First-principles data

crystal & space group & case & theory & remark & result \\
\hline
Ba3Fe2O6 & #139 & - & PET-OMat-S (machine-learned potential) & - & lowest zone-center optical phonon frequency (negative if imaginary) 66.52 cm⁻¹ \\
TiHfCN & P4/mmm & +2.25% biaxial strain in the (001) plane, other dimensions held & MACE-MPA-0 (machine-learned potential) & - & lowest zone-center optical phonon frequency (negative if imaginary) 165.9 cm⁻¹ \\
germanium & #194 & - & GGA-PBE & - & lowest zone-center optical phonon frequency (negative if imaginary) -38.32 cm⁻¹ \\
Li2Eu & Fd-3m & - & PET-OMat-S (machine-learned potential) & - & lowest zone-center optical phonon frequency (negative if imaginary) 61.58 cm⁻¹ \\
silver selenide & #139 & (001) plane strained biaxially by -0.5% & PET-OMat-S (machine-learned potential) & - & lowest zone-center optical phonon frequency (negative if imaginary) 39.32 cm⁻¹ \\
ordered AlP0.25As0.75 & #8 & - & GGA-PBEsol & - & lowest zone-center optical phonon frequency (negative if imaginary) 70.39 cm⁻¹; relative permittivity ε_r (electronic contribution, averaged over directions) 9.245; static refractive index n(0) averaged over directions 3.041 \\
AlB2-type HfB2 & P6/mmm & - & GGA-PBEsol & - & lowest zone-center optical phonon frequency (negative if imaginary) 451.3 cm⁻¹ \\
PbSiCl6 & #149 & - & MACE-MPA-0+D3(BJ) (machine-learned potential) & - & lowest zone-center optical phonon frequency (negative if imaginary) -38.81 cm⁻¹ \\
ordered CuS0.5Se0.5 & #187 & - & SevenNet-0 (machine-learned potential) & - & lowest zone-center optical phonon frequency (negative if imaginary) -74.13 cm⁻¹ \\
Mg3CdO4 & Pm-3m & +2% biaxial strain in the (001) plane, other dimensions held & GGA-PBEsol & - & lowest zone-center optical phonon frequency (negative if imaginary) 132.3 cm⁻¹; relative permittivity ε_r (electronic contribution, averaged over directions) 4.049; static refractive index n(0) averaged over directions 2.012; refractive index difference n_e − n_o -0.010 \\
Fe3Al3Se4O4 & #160 & - & PET-OMat-S (machine-learned potential) & - & lowest zone-center optical phonon frequency (negative if imaginary) -121.1 cm⁻¹ \\
NaLiTa2O6 & #225 & - & MACE-MPA-0+D3(BJ) (machine-learned potential) & - & lowest zone-center optical phonon frequency (negative if imaginary) -239.4 cm⁻¹ \\
B20 cobalt monosilicide & - & (111) plane strained biaxially by +1.5% & GGA-PBEsol & - & lowest zone-center optical phonon frequency (negative if imaginary) 195.8 cm⁻¹ \\
ordered Ge0.75Si0.25 & #115 & (100) plane strained biaxially by -3% & rVV10 & - & lowest zone-center optical phonon frequency (negative if imaginary) 77.55 cm⁻¹ \\
CsRbPtCl6 & #216 & pressurized to 4 GPa & PET-MAD-S 1.6 (machine-learned potential) & - & lowest zone-center optical phonon frequency (negative if imaginary) 81.87 cm⁻¹ \\
Th2SbN2 & #139 & (001) plane strained biaxially by -3% & r²SCAN & - & lowest zone-center optical phonon frequency (negative if imaginary) 70.68 cm⁻¹ \\
aluminum oxychloride & #59 & uniaxial strain ∥ [100]: -1% & r²SCAN+rVV10 & - & lowest zone-center optical phonon frequency (negative if imaginary) 131.8 cm⁻¹ \\
TiSiC2 & #186 & - & PET-OMat-S (machine-learned potential) & - & lowest zone-center optical phonon frequency (negative if imaginary) 87.64 cm⁻¹ \\
Cd2Zn3S4Se & R3m & - & Stillinger-Weber (force field) & - & lowest zone-center optical phonon frequency (negative if imaginary) 48.06 cm⁻¹ \\
TiTaNb5N7 & #8 & - & MACE-MPA-0 (machine-learned potential) & - & lowest zone-center optical phonon frequency (negative if imaginary) 46.31 cm⁻¹ \\
PrY & #166 & - & PET-OMat-S (machine-learned potential) & not the ground state & lowest zone-center optical phonon frequency (negative if imaginary) 58.47 cm⁻¹ \\
NbP & P-6m2 & - & GGA-PBE & - & lowest zone-center optical phonon frequency (negative if imaginary) 324.0 cm⁻¹ \\
Ag3BrI2 & #164 & - & WC & - & lowest zone-center optical phonon frequency (negative if imaginary) 37.27 cm⁻¹ \\
ordered ZnS0.5Se0.5 & #156 & pressurized to 3 GPa & DFT-LDA & - & lowest zone-center optical phonon frequency (negative if imaginary) 29.46 cm⁻¹ \\
Zn3SSeTe & #44 & - & Stillinger-Weber (force field) & - & lowest zone-center optical phonon frequency (negative if imaginary) 88.57 cm⁻¹ \\
B2AsSb & #115 & (001) plane strained biaxially by -1% & DFT-LDA & - & lowest zone-center optical phonon frequency (negative if imaginary) 154.4 cm⁻¹ \\
Pb2BiNbO6 & #123 & - & MACE-MPA-0 (machine-learned potential) & - & lowest zone-center optical phonon frequency (negative if imaginary) -264.9 cm⁻¹ \\
Cs3NbO8 & #121 & - & GGA-PBE & - & lowest zone-center optical phonon frequency (negative if imaginary) 32.91 cm⁻¹; relative permittivity ε_r (electronic contribution, averaged over directions) 2.840; static refractive index n(0) averaged over directions 1.685; refractive index difference n_e − n_o -0.013 \\
ordered Ba0.5Sr0.5F2 & #123 & - & PET-MAD-S 1.6 (machine-learned potential) & - & lowest zone-center optical phonon frequency (negative if imaginary) 111.2 cm⁻¹ \\
molybdenum diselenide & - & isolated sheet, +2.4% in-plane uniaxial strain perpendicular to the shortest lattice vector & PET-OMat-S (machine-learned potential) & - & lowest zone-center optical phonon frequency (negative if imaginary) 159.9 cm⁻¹ \\
MgAl2 & #227 & (001) plane strained biaxially by -0.75% & MEAM (force field) & - & lowest zone-center optical phonon frequency (negative if imaginary) 125.8 cm⁻¹ \\
ordered AlAs0.2Sb0.8 & #44 & - & SevenNet-0+D3(BJ) (machine-learned potential) & - & lowest zone-center optical phonon frequency (negative if imaginary) 50.67 cm⁻¹ \\